Within DFT-r2SCAN, Mo2AlB2 (P4/mbm) is found to have a L* value of 76, a CIE a* of 1, a b* value of -6 and a CIELAB chroma of 6.
TlRhPaS3 (Cmcm) was studied in DFT-r2SCAN, where its L* value equals 62, its CIE a* equals 2, its b* value equals -1 and its CIELAB chroma equals 2.
Within DFT-r2SCAN, V2FeB2 (Immm) is found to have a L* value of 78, a CIE a* of 1, a b* value of 2 and a CIELAB chroma of 3.
Within DFT-r2SCAN, Y2Au2Ga3 (C2/m) is found to have a L* value of 79, a CIE a* of -1, a b* value of 4 and a CIELAB chroma of 4.
BaMgAg3 (P63/mmc) was studied in DFT-r2SCAN, where its L* value equals 86, its CIE a* equals 0.00, its b* value equals -1 and its CIELAB chroma equals 1.
Within DFT-r2SCAN, ScZr2Cu (Immm) is found to have a L* value of 79, a CIE a* of 0.00, a b* value of 1 and a CIELAB chroma of 1.
Within DFT-r2SCAN, La3MgGa2 (P4/mmm) is found to have a L* value of 82, a CIE a* of -4, a b* value of 1 and a CIELAB chroma of 4.
Y5Sc4Ir4 (I4/m) was studied in DFT-r2SCAN, where its L* value equals 73, its CIE a* equals 5, its b* value equals -3 and its CIELAB chroma equals 6.
RhAuZn (P63/mmc) was studied in DFT-r2SCAN, where its L* value equals 81, its CIE a* equals 2, its b* value equals 5 and its CIELAB chroma equals 5.
Y2Zn2Se (R-3m) was studied in DFT-r2SCAN, where its L* value equals 69, its CIE a* equals 10, its b* value equals 8 and its CIELAB chroma equals 13.
ScCuAs2 (I4/mmm) was studied in DFT-r2SCAN, where its L* value equals 78, its CIE a* equals -1, its b* value equals 2 and its CIELAB chroma equals 3.
Within DFT-r2SCAN, Sr2RhCu3Sb4 (P-4m2) is found to have a L* value of 71, a CIE a* of 7, a b* value of 1 and a CIELAB chroma of 7.
Within DFT-r2SCAN, NbRh6Pt2 (C2/m) is found to have a L* value of 88, a CIE a* of 0.00, a b* value of 2 and a CIELAB chroma of 2.
Within DFT-r2SCAN, Mg5AgIn8 (I-4) is found to have a L* value of 93, a CIE a* of 0.00, a b* value of -1 and a CIELAB chroma of 1.
Within DFT-r2SCAN, Y3RuAu2 (P4/mmm) is found to have a L* value of 77, a CIE a* of -6, a b* value of 15 and a CIELAB chroma of 16.
Sr2MgIn4Ga3 (P-4m2) was studied in DFT-r2SCAN, where its L* value equals 83, its CIE a* equals 1, its b* value equals 0.00 and its CIELAB chroma equals 1.
Within DFT-r2SCAN, MnIrCuGa (F-43m) is found to have a L* value of 82, a CIE a* of -5, a b* value of 0.00 and a CIELAB chroma of 5.
Within DFT-r2SCAN, Pd2PtZn5 (I4/mmm) is found to have a L* value of 86, a CIE a* of -1, a b* value of 19 and a CIELAB chroma of 19.
Within DFT-r2SCAN, TmPt3 (Pm-3m) is found to have a L* value of 79, a CIE a* of -4, a b* value of -9 and a CIELAB chroma of 10.
Within DFT-r2SCAN, SrRuRhB2 (I-4m2) is found to have a L* value of 68, a CIE a* of -4, a b* value of 9 and a CIELAB chroma of 9.
Sc5TaRu6 (Cmmm) was studied in DFT-r2SCAN, where its L* value equals 74, its CIE a* equals -3, its b* value equals 1 and its CIELAB chroma equals 3.
ScTaPt6 (P4/mmm) was studied in DFT-r2SCAN, where its L* value equals 81, its CIE a* equals 0.00, its b* value equals -2 and its CIELAB chroma equals 2.
LaNbMnGe2 (I-4m2) was studied in DFT-r2SCAN, where its L* value equals 75, its CIE a* equals -2, its b* value equals 5 and its CIELAB chroma equals 5.
Sr2Au12Zn5 (R-3m) was studied in DFT-r2SCAN, where its L* value equals 90, its CIE a* equals -2, its b* value equals 11 and its CIELAB chroma equals 11.
Within DFT-r2SCAN, BaNi3Ge2 (C2/m) is found to have a L* value of 75, a CIE a* of 1, a b* value of 8 and a CIELAB chroma of 8.
Within DFT-r2SCAN, Co2ZnAl3 (P4/mmm) is found to have a L* value of 79, a CIE a* of -1, a b* value of 4 and a CIELAB chroma of 4.
NiIrZn2 (P4/mmm) was studied in DFT-r2SCAN, where its L* value equals 81, its CIE a* equals 1, its b* value equals 0.00 and its CIELAB chroma equals 1.
Within r²SCAN+rVV10, CaIrBi2 (P4/nmm) is found to have a L* value of 82, a CIE a* of -8, a b* value of 13 and a CIELAB chroma of 16.
Zr2PtCu (P21/m) was studied in DFT-r2SCAN, where its L* value equals 77, its CIE a* equals 2, its b* value equals 10 and its CIELAB chroma equals 10.
Within DFT-r2SCAN, La6CoRh2Au (R3) is found to have a L* value of 77, a CIE a* of 0.00, a b* value of 1 and a CIELAB chroma of 1.
Within DFT-r2SCAN, La2Pd4AgGa3 (P-4m2) is found to have a L* value of 77, a CIE a* of 2, a b* value of 5 and a CIELAB chroma of 6.
Within DFT-r2SCAN, Y2Ni6B (Fm-3m) is found to have a L* value of 80, a CIE a* of -3, a b* value of 5 and a CIELAB chroma of 6.